Simulation summary

Within B2GP-PLYP-D3(BJ)//ωB97X-D3(BJ), the gas-phase dissociative electron attachment e⁻ + Se(SiMe3)2 → Se(SiMe3)⁻ + SiMe3 (remark: not checked against measurements) is found to have a thermochemical threshold E_th(0 K) of 1.17 eV. Within r²SCAN-D4//ωB97X-D3(BJ), the gas-phase dissociative ionization e⁻ + tBuNHNH2 → (CH3)3CNNH2⁺ + H + 2 e⁻ (parent molecule: tert-butylhydrazine) is found to have a thermochemical threshold E_th(0 K) of 9.76 eV.